Cd4Te3Se (Amm2)
functional: PET-OMAD-S (machine-learned potential)
formation energy from the elements: -0.37 eV/atom

Y₂O₂S (P6₃/mmc, hexagonal)
functional: DFT (r2SCAN)
remark: without LO-TO splitting
highest Γ-point phonon frequency: 564 cm-1

Bi3Sb2S (P-3m1)
functional: BEEF-vdW
volume: 31.2 Å³ per atom

Ga4C3 (R-3m), +1.6% biaxial strain in the (0001) plane, other dimensions held
functional: PET-OMat-S (machine-learned potential)
strain energy: 7.166 meV per atom
half-trace of the in-plane stress tensor (compression negative): 5.400 GPa

Zr₄B₂SbS (P6̄m2, hexagonal)
functional: DFT-PBEsol
remark: doubtful
ρ(300 K): 30.9 μΩ·cm

Sc3ZnAl2 (P4/mmm), -3% biaxial strain in the (110) plane
functional: HSEsol
lowest optical phonon frequency at Γ (imaginary shown as negative): 131.9 cm-1

MgTaN₂ (magnesium tantalum nitride) (R3̄m, rhombohedral)
functional: r2SCAN+D3(BJ)
volume: 10.2 Å³ per atom

CaMnAs (P4/nmm), on the lattice of BaMnAs
functional: HSE06+D3(BJ)
remark: doubtful: it relaxed to a cell whose proportions differ from the given one's by over 8%
theoretical E_gap: 0.00 eV